r2SCAN molecular dynamics predicts that the recoil ejection of Cl from the surface of rearranged form of bare β-Ga2O3(010), then modified (O replaced by 2 Cl: 0.7 per nm²) (single trajectory, topmost Cl bonded to 2 Ga atoms of the slab and given 5.854 eV of kinetic energy along the outward normal, 1.37 nm² supercell, T = 0 K) has a chlorine height increase Δh at 98.21 fs of 3.57 Å.